DFT results

Within rev-vdW-DF2, MoSeTe (No. 6) (-0.8% biaxial strain in the (001) plane) is found to have a unit cell dimension a of 5.862 Å, a lattice parameter b of 3.390 Å, a lattice parameter c of 13.72 Å, a crystallographic density D_x of 7.367 g/cm^3, a mean NN distance of 2.600 Å and a shortest bond length from Se to its first coordination sphere of 2.534 Å.

Within DFT (PBEsol), HfTa3O8 (Cmmm) is found to have an average volume per atom of 10.2 A^3/atom.

Within MACE-MPA-0 (machine-learned potential), Na2Ti2Sb2O (No. 139) (+2.4% biaxial strain in the (001) plane, other dimensions held) is found to have a total energy per atom referenced to zero strain of 12.16 meV per atom and an average in-plane stress (tensile positive) of 3.685 GPa.

ordered InSe0.5S0.5 (No. 164) was studied in PBE+D3(BJ), where its incompressibility equals 28 GPa.

Within GFN1-xTB (tight binding), TaSi4C5 (No. 156) (-1.5% biaxial strain in the (0001) plane) is found to have a calculated bandgap of 0.00 eV.

Within DFT (PBE), WAlN2 (No. 156) is found to have an average volume per atom of 11.3 A^3/atom.

Within DFT-LDA, GaAl2As3 (Imm2) (-2.4% uniaxial strain along [100]) is found to have a harmonic mean of the directional hole effective masses of 0.188 m₀, a total energy per atom referenced to zero strain of 4.755 meV per atom and a uniaxial stress (tension positive) of -2.856 GPa.

Within MACE-MPA-0 (machine-learned potential), Au4Zn (No. 166) (+2.4% biaxial strain in the (0001) plane) is found to have an average volume per atom of 17.8 A^3/atom.

ScGa2AlO6 (No. 8) (at 10 GPa) was studied in HSE06 hybrid DFT, where its calculated bandgap equals 5.07 eV.

Sn3GeO8 (Pmm2) was studied in PBE+D3(BJ) (remark: doubtful: it includes the strain energy of another functional's geometry), where its energy difference ΔE with respect to the Immm ordered configuration equals 6.323 meV per atom.

Within DFT (PBEsol), ordered Ta0.75Nb0.25Co2 (No. 160) (no spin) is found to have a calculated bandgap of 0.00 eV.

H2Mg2SiO5 (Imm2) (+2% biaxial strain in the (001) plane) was studied in DFT (PBEsol), where its electron effective mass m* equals 0.46 m₀.

gamma-TiAl (No. 123) (+1.2% biaxial strain in the (100) plane) was studied in DFT-LDA, where its average volume per atom equals 15.4 A^3/atom.

Within DFT-LDA, In2GaSb2Bi (No. 8) (remark: doubtful: it includes the strain energy of another functional's geometry) is found to have a ΔH_f of -0.02 eV/atom.

Within PET-MAD-S 1.6 (machine-learned potential), AlAs (Fm-3m) (on the lattice of AlP) is found to have a G_VRH of 70.86 GPa, a VRH-averaged elastic modulus E of 182.5 GPa, an elastic stiffness c11 of 297.0 GPa, an elastic stiffness c12 of 66.19 GPa and an elastic stiffness c44 of 50.56 GPa. Experiment gives unstrained AlAs (F-43m) a shear modulus of 44 GPa and a Young's modulus of 116 GPa.

Within DFT (PBEsol), ordered InSb0.25As0.5P0.25 (No. 111) (-2% biaxial strain in the (110) plane) is found to have a unit cell dimension a of 6.144 Å, a lattice parameter c of 6.008 Å, a crystallographic density D_x of 5.580 g/cm^3, a mean NN distance of 2.600 Å, a shortest bond length from As to its first coordination sphere of 2.622 Å and a maximum first-shell As–neighbour separation r_max of 2.641 Å.

ordered Sn0.5Si0.5O2 (No. 65) (+0.75% biaxial strain in the (010) plane) was studied in rigid-ion Morse (force field), where its total energy per atom referenced to zero strain equals 2.393 meV per atom and its average in-plane stress (tensile positive) equals 4.989 GPa.

PdNiBi2 (No. 38) was studied in DFT (PBE), where its unit cell dimension a equals 4.205 Å, its lattice parameter b equals 3.800 Å and its lattice parameter c equals 10.35 Å.

Within r2SCAN meta-GGA, ordered InP0.5As0.5 (No. 160) (remark: without LO-TO splitting) is found to have a highest Γ-point phonon frequency of 307 cm-1.

Within DFT (PBEsol), WCr2Si6 (No. 21) (+2% biaxial strain in the (001) plane, other dimensions held) is found to have a total energy per atom referenced to zero strain of 14.53 meV per atom and an average in-plane stress (tensile positive) of 9.127 GPa.

TaTiSi2 (No. 65) (-1% biaxial strain in the (001) plane) was studied in DFT (PBE), where its mean density of states in a window of roughly ±0.2 eV centred on E_F equals 0.552 states/eV per atom, its total energy per atom referenced to zero strain equals 2.128 meV per atom and its average in-plane stress (tensile positive) equals -1.964 GPa.

A two-dimensional crystal of ZnSiCl6 was studied in r2SCAN meta-GGA, where its E_vac − E_VBM equals 7.87 eV.

ordered AlAs0.5Sb0.5 (No. 156) was studied in GW (G₀W₀@PBE), where its calculated lowest direct band-gap energy E_dir equals 0.995 eV.

Within GFN1-xTB (tight binding), a sheet of WMoSe4 (+2.25% uniaxial strain along a shortest lattice vector) is found to have a calculated bandgap of 1.52 eV.